Computed values

[r²SCAN] CaLaAu2Zn2 in P-3m1: plasma energy ħω_p = 4.65 eV, RMS Fermi velocity = 5.45 ×10⁵ m/s, ρ0 × λ = 14.3 ×10⁻¹⁶ Ω m², ħω_p,min = 3.59 eV, maximum Drude plasma frequency = 5.10 eV, figure of merit ρλ along the optimal transport axis = 12.6 ×10⁻¹⁶ Ω m²